Compound & Symmetry & Case & Functional & Remark & Result & experiment \\
\hline
BCa$_3$N$_4$Y & No. 12 & - & r2SCAN & - & magnetic moment 0.00 μB/atom & - \\
P$_4$Ru & No. 14 & - & r2SCAN & - & ΔH$_f$ -0.52 eV per atom & - \\
LuAgF4 & I4/mcm & gap: HSE06, wavelength: 589, thickness: 500 & an independent-particle absorption spectrum (r2SCAN, shifted to HSE06's gap) & - & computed energy of the absorption threshold above the fundamental gap 1.25 eV; spread of the absorption onset energy E$_{onset}$ between polarisations 0.88 eV; α at λ = 589 nm 0.00 per μm; maximum theoretical power conversion efficiency (PCE) of a solar absorber layer 500 nm thick 0.0 %; index of refraction at 589 nm 1.62; double refraction for 589 nm light 0.007 & - \\
MoTi$_2$Zn & No. 225 & - & r2SCAN & - & V/N 15.5 Å3/atom & - \\
CdLi$_2$S$_4$Si & No. 82 & - & HSEsol & - & computed E$_{gap}$ 4.35 eV & CdLi2S4Si (orthorhombic, Pmn21): band gap 3.76 eV \\
LaNi4CuSb3 & Cmcm & - & r2SCAN & - & ΔH$_f$ -0.40 eV per atom & - \\
Co$_2$FeMn$_4$ & No. 129 & - & r2SCAN & - & ΔH$_f$ -0.16 eV per atom & - \\
LiS$_2$Y & No. 12 & - & HSE06 & - & magnetic moment 0.00 μB/atom & - \\
As$_2$KMn$_2$Rb & No. 99 & - & r2SCAN & - & ΔH$_f$ -0.67 eV per atom & - \\
Cu2ZnSiTe4 & Pmn21 & - & r2SCAN & - & magnetic moment 0.00 μB/atom & - \\
MgNi$_{11}$ & No. 123 & - & r2SCAN & - & V/N 10.9 Å3/atom & - \\
AlAs$_2$Na$_3$ & No. 72 & - & r2SCANh & - & magnetic moment 0.00 μB/atom & - \\
GaMoO$_3$ & No. 148 & - & r2SCAN+U+rVV10 & - & ΔH$_f$ -2.05 eV per atom & - \\
Ba2CoMnO6 & Pmma & - & r2SCAN+U & - & maximum atomic magnetic moment μ$_{max}$ 2.52 Bohr magnetons; magnetization 0.00 T; energy change from FM to the most stable non-FM ordering -60 meV per magnetic atom & - \\
As$_4$Cu$_3$Nd$_3$ & No. 220 & - & r2SCAN+rVV10 & 4f moments left out & magnetic moment 0.00 μB/atom & - \\
Hf$_5$O$_{13}$Sc$_2$ & No. 1 & - & PBE & - & calculated density 8.56 g/cm^3; formation energy with respect to competing phases 61 meV atom⁻¹; crystal binding energy relative to isolated atoms 7.47 eV per atom & - \\
Ba$_5$C$_2$O$_{10}$Sr & No. 26 & - & r2SCAN & - & ΔH$_f$ -2.54 eV per atom & - \\
Ba2CrOsO6 & P-6m2 & - & r2SCAN+U & - & ΔH$_f$ -2.43 eV per atom & - \\
BiIMgO$_2$ & No. 99 & - & G0W0 with spin-orbit coupling & - & computed E$_{gap}$ 3.10 eV & - \\
MnO & No. 14 & - & r2SCAN+U & - & maximum atomic magnetic moment μ$_{max}$ 3.99 Bohr magnetons; magnetization 0.00 T; energy change from FM to the most stable non-FM ordering -125.6 meV per magnetic atom & MnO (Fm-3m): ordered moment 5 μB (for Mn, neutron diffraction) \\
Cu$_3$FMn$_2$O$_5$ & No. 8 & - & r2SCAN+rVV10 & - & maximum atomic magnetic moment μ$_{max}$ 3.35 Bohr magnetons; magnetization 0.60 T; magnitude of the spin polarisation of the Fermi-level density of states 100 %; energy change from FM to the most stable non-FM ordering 57.7 meV per magnetic atom & - \\
BeBiCl$_5$ & No. 15 & - & r2SCAN+rVV10 & - & V/N 25.4 Å3/atom & - \\
ordered TeI$_{0.5}$Br$_{0.5}$ & No. 8 & - & r2SCAN+rVV10 & - & ΔH$_f$ -0.14 eV per atom & - \\
Cs$_2$KO$_6$Os & No. 42 & - & PBE0 & - & PBE0 band gap 3.45 eV & - \\
MgMn$_4$Te$_5$ & No. 129 & - & r2SCAN & - & maximum atomic magnetic moment μ$_{max}$ 4.18 Bohr magnetons; magnetization 0.00 T; energy change from FM to the most stable non-FM ordering -370 meV per magnetic atom & - \\
Cs$_2$CuFeO$_4$ & No. 82 & - & r2SCAN+U & - & maximum atomic magnetic moment μ$_{max}$ 3.39 Bohr magnetons; magnetization 0.24 T; magnitude of the spin polarisation of the Fermi-level density of states 100 %; energy change from FM to the most stable non-FM ordering 73 meV per magnetic atom & - \\
MoO$_6$Sr$_2$Ta & No. 127 & - & r2SCAN & - & V/N 13.0 Å3/atom & - \\
CrMnO$_6$Sb & No. 113 & - & r2SCAN & the magnetic order is undecided & maximum atomic magnetic moment μ$_{max}$ 2.43 Bohr magnetons; magnetization 0.00 T; magnitude of the spin polarisation of the Fermi-level density of states 0.0 %; energy change from FM to the most stable non-FM ordering -3 meV per magnetic atom & - \\
Si(NH3)H4 & R3m & - & r2SCAN+D4 & - & magnetic moment 0.00 μB/atom & - \\
Zr2FeH5 & Cmcm & - & r2SCAN & - & V/N 8.6 Å3/atom & - \\
GdLiO$_2$ & No. 14 & - & r2SCAN & - & computed min. direct gap 4.23 eV & - \\
AlCaF$_6$Rb & No. 216 & - & r2SCAN+rVV10 & - & computed E$_{gap}$ 8.08 eV & - \\